CuYS2 (100) (No. 62), 6.6 Å thick film
functional: GGA-PBEsol
electron affinity: 3.51 eV

Cs2PoAt6 (111) (No. 225), 13.8 Å thick film
functional: GGA-PBEsol
electron affinity: 4.47 eV

Pb5S4Se (I4/m), (100) surface, 9.4 Å film
functional: HSE12
electron affinity: 3.08 eV

AsP (No. 166), sheet, 1L
functional: PBEsol+D3
remark: doubtful
electron affinity: 3.61 eV

Ga2InTe3, V_Te[0] (site 2 of 6) in a sheet, calculated in a cell of 36 atoms
functional: r2SCAN-L
remark: doubtful
electron affinity: 3.76 eV

Sn2Pt2NbSc (100) (No. 31), 4.4 Å thick film
functional: rev-vdW-DF2
electron affinity: 4.30 eV

Y2SSe2 (Immm), (010) surface, 5.6 Å film
functional: WC
electron affinity: 4.01 eV

MgCaGe (001) (No. 62), 4.1 Å thick film
functional: DFT-LDA
electron affinity: 2.25 eV

vanadium diselenide (No. 160), sheet, 2-layer stack
functional: HISS
remark: doubtful
electron affinity: 5.64 eV

Al3In2As5 (010) (No. 8), 8.3 Å thick film
functional: mBEEF
electron affinity: 4.06 eV

Ga5P4As (100) (No. 119), 5.8 Å thick film
functional: r²SCAN
electron affinity: 4.93 eV

ScLuS2Br2, sheet
functional: r2SCAN+D3(BJ)
remark: doubtful
electron affinity: 4.44 eV

SnSr2O2S2 (010) (No. 12), 9.5 Å thick film
functional: PBEsol+D3(BJ)
electron affinity: 2.02 eV

chalcopyrite CuBSe2 (110), 3.7 Å thick film
functional: DFT-LDA
electron affinity: 4.02 eV

Cs2TlCl5 (I4mm), (100) surface, 19.3 Å film
functional: r²SCAN
electron affinity: 4.86 eV

Cs2CaF4 (I4/mmm), (001) surface, 7.4 Å film
functional: vdW-DF3-opt2
electron affinity: 1.25 eV

BiAsS3 (Pnma), (010) surface, 3.8 Å film
functional: HISS
electron affinity: 3.16 eV

Y2RbCsSe4 (11-20) (No. 187), 10.4 Å thick film
functional: HSE
electron affinity: 1.86 eV

SnZrBr6 (R-3), (11-20) surface, 6.8 Å film
functional: GGA-PBEsol
electron affinity: 4.20 eV

TiP2O6F2 (No. 147), sheet, 1L
functional: LDA+U
electron affinity: 4.86 eV

Ga3AlN2As2 (Cm), (010) surface, 7.1 Å film
functional: r2SCAN+SOC
electron affinity: 4.08 eV

TiSnO3 (010) (No. 11), 3.7 Å thick film
functional: GGA-PBEsol
electron affinity: 3.28 eV

strontium hydride fluoride (101) (No. 129), 13.3 Å thick film
functional: GGA-PBEsol
electron affinity: 1.73 eV

yttrium niobate (010) (No. 13), 10.8 Å thick film
functional: GGA-PBEsol
electron affinity: 3.88 eV